{"compound": "orthorhombic MgTeMoO₆", "space_group": "P2₁2₁2", "system": "2D slab, 2-layer stack", "method": "HISS+SOC", "ionization potential [eV]": 9.33}
{"compound": "Ta₂PtS₂Se₄", "system": "P_Se defect (3-fold site) in a sheet, 8.33% P substitution", "method": "SOGGA", "near-Fermi-level density of states (DOS, window half-width ≈ 0.4 eV) [states/eV per atom]": 0.236}